{"compound": "Gd(Hf) substitutional point defect at the 180° domain wall with (110) wall plane in FE orthorhombic Pca2_1 HfO2", "system": "with the tetragonal pattern reversed and the polar layers in register, charge -1, defect at (0, 0, 0) of the non-polar parent's cell, one defect per 73 Å² of wall", "method": "PBEsol on r2SCAN+rVV10 geometries", "remark": "not checked against measurements; uncorrected for its images' field, which can attract the wall", "binding energy to the wall (positive if they attract) [eV]": 0.051, "size of its energy difference between the two domains [eV]": 0.002}
{"compound": "Mg_Al–O_N pair at the 180° (10-10) domain wall in wurtzite AlN", "system": "the zigzag inversion boundary IDB*, charge 0, defect at (0.333, 0.667, 0) and (-0.333, 0.333, 0) of the non-polar parent's cell, one defect per 185 Å² of wall", "method": "HSE06 on r2SCAN+rVV10 geometries", "remark": "not checked against measurements", "binding energy to the wall (positive if they attract) [eV]": 0.221, "size of its energy difference between the two domains [eV]": 0.000}
{"compound": "Sc-for-Ti substitution at the (100) 180° domain wall of tetragonal BaTiO3", "system": "with a and b clamped to SrTiO3, charge -1, defect at (0.5, 0.5, 0.5) of the non-polar parent's cell, one defect per 65 Å² of wall", "method": "PBEsol on r2SCAN+rVV10 geometries", "remark": "not checked against measurements; uncorrected for its images' field, which can attract the wall", "binding energy to the wall (positive if they attract) [eV]": 0.030, "size of its energy difference between the two domains [eV]": 0.001}